With r2SCAN, we obtain for a Zn atom (bonded to 5 O at 1.96 to 2.44 Å) in InGaZnO₄ with an amorphous structure (pristine, quenched model 3) (remark: such values missed their lab check; a learned potential made the glass; the sign means little, as η is near 1) an electric quadrupole interaction constant C_Q(⁶⁷Zn) of -25.8 MHz and an EFG asymmetry parameter η of 0.91.